Within DFT-HSE06, a sheet of InS (double layer, interlayer rotation 180°, S–S eclipsed across the interface) is found to have a theoretical band gap of 2.42 eV.
monoclinic PtPdTe2Se2 (space group P2) (2:2 superlattice) was studied in PET-MAD-S 1.6 (machine-learned potential), where its volume equals 23.9 Å³ per atom.
Within PET-OMat-S (machine-learned potential), FeW (space group Pm-3m) (1 + 1 superlattice) is found to have a shear modulus (Hill average) of 60.52 GPa, a Young's modulus (Hill average) of 167.2 GPa and a Poisson's ratio (Hill average) of 0.381.
Within DFT-PBE, orthorhombic PtPdGe2 (space group Pmc21) is found to have a formation energy of -0.47 eV per atom.
Within r2SCAN+rVV10, orthorhombic ordered Si0.5Ge0.5S2 (space group Pccm) (1:1 superlattice) is found to have a mean electron effective mass of 0.83 electron masses.
A sheet of GaSe (parallel bilayer, Se-on-Se stacking) was studied in DFT (LDA), where its electron affinity equals 4.11 eV.
Within DFT-PBEsol, rhombohedral CsLuS2 (space group R-3m) is found to have a mean electron effective mass of 0.42 electron masses.
A sheet of GeSe2 (2L, θ = 0°, Se aligned over a deeper Se atom) was studied in PBE+D3(BJ), where its density of states within about 0.2 eV of the Fermi level equals 0.254 states/eV per atom and its binding energy of the two layers equals 0.387 J/m².
A sheet of InAlO3 (bilayer, 180° twist, O on top of Al) was studied in PBE+D3(BJ), where its lattice constant a equals 3.126 Å, its mean distance to the nearest neighbour equals 1.981 Å, its height between the outermost atoms equals 12.12 Å and its spacing of the two layers' centres equals 7.299 Å.
A sheet of HfSTe (two layers, parallel, Te over Hf) was studied in PBE+D3(BJ), where its lattice constant a equals 3.751 Å, its mean distance to the nearest neighbour equals 2.653 Å, its height between the outermost atoms equals 9.602 Å and its spacing of the two layers' centres equals 6.372 Å.
Within DFT-HSE06, monoclinic Sn2Ge2TeSSe2 (space group Pm) (1:1 superlattice) is found to have a theoretical band gap of 0.90 eV.
tetragonal Ga3As2Sb (space group I-4m2) was studied in DFT-PBEsol, where its formation energy equals -0.23 eV per atom.
Within MACE-MPA-0 (machine-learned potential), Na4SiGeO6 (space group Cm) (1 + 1 superlattice) is found to have an elastic Debye temperature of 450.9 K.
A sheet of SnSiCS (bilayer, parallel stacking, Sn over S) was studied in DFT (LDA) (remark: doubtful), where its electron affinity equals 3.58 eV.
Within PBE+D3(BJ), trigonal WMoSeSTe2 (space group P3m1) (2:2 superlattice) is found to have a density of 8.471 g/cm³, a mean distance to the nearest neighbour of 2.559 Å, a lattice constant a of 3.352 Å, a lattice constant c of 26.03 Å, a mean distance from S to its 3 nearest neighbours of 2.430 Å and a mean distance from Se to its 3 nearest neighbours of 2.533 Å.
Within DFT-PBEsol, trigonal HfTiNbN3 (space group P3m1) is found to have a density of states within about 0.4 eV of the Fermi level of 0.376 states/eV per atom.